Calculated properties

With vdW-DF3-opt2, we obtain for C₆H₄F₈N₂O₆ in P1̄, no. 2 (remark: doubtful) an electron band mass of 8.79 m_e. With PBEsol, we obtain for Ag₂HgGeSe₄ in Pmn2₁, no. 31 (+1% biaxial strain in the (001) plane) a ΔE vs. the undeformed cell of 1.191 meV atom⁻¹ and an average in-plane stress (tensile positive) of 0.782 GPa. Calculations on In₂Ge₂S₇ in Fd3̄m, no. 227 (at 6 GPa) with HSE06 yield a computed band gap of 0.00 eV. Calculations on TaHfC₂ in C2/m, no. 12 with PBEsol yield a computed band gap of 0.00 eV.